Calculated properties

Compound, Case, Functional, Remark, Activation barrier (from the adsorbed state) [eV]
α-cristobalite SiO2(101) at a single-silanol coverage of 4.9 groups/nm², "etch step (*O)3Si(SH) + H2O(g) → (*O)2Si(OH)(SH) + *OH (H2O breaking the Si-O back bond), 1.63 nm² surface cell", HSE06-D3(BJ)//r2SCAN+rVV10 with a CCSD(T) cluster correction, r2SCAN+rVV10 missed its lab check on barriers, 2.14